Calculated properties

We ran DFT (PBEsol) on PtNiCu2 (space group I-4m2) and found that its bulk modulus K is 213 GPa.
When TiCu2Ag2S4 (space group I-42m) is calculated with DFT (PBEsol), the bulk modulus K is 73 GPa.
We ran DFT (PBEsol) on RbLi2H3 (space group Immm) and found that its bulk modulus K is 25 GPa.
We ran DFT (PBEsol) on SnInCu6 (space group P-6m2) and found that its bulk modulus K is 129 GPa.
When VTiBr6 (space group P-31m) is calculated with PET-OMat-S+D3(BJ) (machine-learned potential), the bulk modulus K is 15 GPa.
When Al2S2ClBr (space group Cm) is calculated with rVV10, the bulk modulus K is 19 GPa.
When YCaNaF6 (space group P3) is calculated with PET-MAD-S 1.6 (machine-learned potential), the bulk modulus K is 88 GPa.
When SrCaMo2O8 (space group I-4) is calculated with PET-OMat-S (machine-learned potential), the bulk modulus K is 68 GPa.
When SnCu2MgTe4 (space group I-42m) is calculated with PET-OMAD-S (machine-learned potential), the bulk modulus K is 46 GPa.
We ran r2SCAN meta-GGA on VTa2 (space group I4/mmm) and found that its bulk modulus K is 198 GPa.
We ran DFT (PBEsol) on Ag3NaBr3I (space group Cm) and found that its bulk modulus K is 16 GPa.
When Rb4HIBr2 (space group P2/m) is calculated with MACE-MPA-0 (machine-learned potential), the bulk modulus K is 13 GPa.
We ran HSE06 hybrid DFT on ZnCaGe (space group P4/nmm) and found that its bulk modulus K is 55 GPa.
We ran MACE-MPA-0 (machine-learned potential) on GaIn3N3Sb (space group R3m) and found that its bulk modulus K is 76 GPa.
We ran DFT (PBEsol) on WTa2N3 (space group Cm) and found that its bulk modulus K is 377 GPa.
When W2Ti2CN (space group I-4m2) is calculated with SevenNet-l3i5 (machine-learned potential), the bulk modulus K is 194 GPa.